First-principles data

- Ru3WNi2Cu2Al8 in Fmmm: DFT-r2SCAN mean distance from W to its 14 nearest neighbours 2.756 Å